| Formula | Space group | Method | Remark | ΔE relative to the ZB phase [meV per atom] |
|---|---|---|---|---|
| orthorhombic ordered Si0.5Ge0.5 | Pmma | GFN1-xTB (tight binding) | - | -17.75 |
| BP | Fm-3m | hybrid DFT (HSE06) | doubtful: it includes the strain energy of another functional's geometry | 1252 |